| formula | space group | system | theory | calculated energy gap [eV] | observed |
|---|---|---|---|---|---|
| rhombohedral N2 Sr1 Zr1 | R-3m | - | evGW0@r²SCAN | 0.84 | - |
| cubic Cd1 Sr1 | Pm-3m | - | LDA | 0.00 | - |
| orthorhombic Mo4 Ta1 W3 | Pmmm | biaxial ε∥ = -0.75%, (100) plane | LAK | 0.00 | - |
| monoclinic Ge1 Si3 Ta1 W1 | Cm | - | r2SCAN | 0.00 | - |
| trigonal Hf3 Pt1 Se8 | P-3m1 | biaxial ε∥ = +1.6%, (0001) plane | r²SCAN+SOC | 0.47 | - |
| InGa3P4 | P3m1 | - | revTPSS | 0.98 | - |
| CsRbPb2Br6 | Pmn21 | - | HSE06 | 3.65 | - |
| tetragonal Al1 Mo1 W1 | I4mm | - | AM05 | 0.00 | - |
| rhombohedral As1 Ga4 P1 Sb2 | R3m | at 4.5 gigapascals | r2SCAN | 0.00 | - |
| w-BN | P63mc | +1.5% shear strain between [11-20] and [1-100] | HSE06 | 6.46 | unstrained BN (h-BN, P63/mmc): band gap 5.9 eV (approximate) |
| cubic Ir1 Mg1 Ti2 | Fm-3m | cell parameters taken from MgSc2Ir | HSE06 | 0.00 | - |
| ScTiPt2 | Pmma | - | r2SCAN | 0.00 | - |